| Crystal | Symmetry | Theory | Remark | net magnetization [μB per atom] |
|---|---|---|---|---|
| Ir3BSb | I4/mmm | r2SCAN+rVV10 | - | 0.00 |
| YAlB4 | Pbam | r2SCAN | - | 0.00 |
| SnMo2Se5 | P21/c | r2SCAN+rVV10 | - | 0.00 |
| Zn3O2Se | P3 | r2SCAN+rVV10 | - | 0.00 |
| ScReMn2Fe6Ge2 | P3m1 | rVV10 | the magnetic order is undecided | 1.30 |
| LaTiN2 | P4/nmm | PBEsol | - | 0.00 |
| Cr4B | P4/mcc | r2SCAN | - | 0.00 |
| Cu2CoSe3 | P321 | r2SCAN+rVV10 | - | 0.00 |
| AuRhO2 | R-3m | r2SCAN | - | 0.00 |
| KFeCrV2O8(OH) | P21/m | r2SCAN | - | 0.00 |
| TiRu2O6 | C2/m | r2SCAN | - | 0.00 |
| La5Sb4P | P-3m1 | r2SCAN+rVV10 | - | 0.00 |